DFT-r2SCAN run on Mg4Pt2GaSi in P-6m2 finished: mean atomic volume = 17.3 A^3/atom
DFT-HSE06 run on GaAlNP in Pmc2_1 finished: theoretical smallest direct gap = 1.202 eV
optB88-vdW run on CaRu2GeAs in I4mm, -0.5% biaxial strain in the (100) plane finished: theoretical electronic band gap = 0.00 eV
DFT-PBEsol run on MnCo2Sn in Fm-3m (remark: without LO-TO splitting) finished: highest-frequency Γ mode without LO–TO splitting = 249 1/cm
PET-OMat-S (machine-learned potential) run on MoPt3 in Pm-3m finished: minimum optical phonon frequency ω_min at the Γ point (imaginary modes negative) = 96.66 1/cm
PET-OMAD-S (machine-learned potential) run on Hf2CN4 in P-3m1 finished: elastic constant C44 = 9.43 GPa, polycrystalline Poisson's ratio ν (Hill average) = 0.421, polycrystalline P-wave velocity = 5.037 km s⁻¹, polycrystalline transverse sound velocity = 1.863 km s⁻¹, Debye temperature from elastic constants = 274.4 K
DFT-HSE06 run on TaFe2In in Fm-3m finished: polycrystalline Poisson's ratio ν (Hill average) = 0.229, polycrystalline P-wave velocity = 5.876 km s⁻¹, polycrystalline transverse sound velocity = 3.485 km s⁻¹, Debye temperature from elastic constants = 477.7 K
DFT-r2SCAN run on Y2B in R-3m, on the lattice of Y2C finished: minimum optical phonon frequency ω_min at the Γ point (imaginary modes negative) = 112.0 1/cm
LDA (VWN) run on Y2ScIn2 in Immm finished: DOS within ~0.2 eV of E_F = 1.119 states/eV per atom
MACE-MPA-0 (machine-learned potential) run on TiVPd8 in P4/m finished: mean atomic volume = 15.1 A^3/atom
r2SCAN+D3(BJ)-ATM run on CCl2F2 (R-12) in Fdd2 finished: theoretical smallest direct gap = 6.053 eV
DFT (LDA) run on TiRh2NiB in P4/mmm finished: total magnetic moment per atom = 0.11 μ_B/atom
PBE0 run on MgVI4 in R-3m finished: total magnetic moment per atom = 0.50 μ_B/atom
DFT (LDA) run on orthorhombic silicon disulfide in Ibam finished: minimum optical phonon frequency ω_min at the Γ point (imaginary modes negative) = 80.73 1/cm
DFT (LDA) run on Ga3AlPAs3 in Pmm2 finished: mean atomic volume = 21.7 A^3/atom
PET-MAD-S 1.6 (machine-learned potential) run on NaInGeF6 in P312 finished: bulk elastic modulus = 26 GPa